Simulation summary

Cd4PbS5 (space group I4/mmm) by MS1 => mean atomic volume 22 Å³ per atom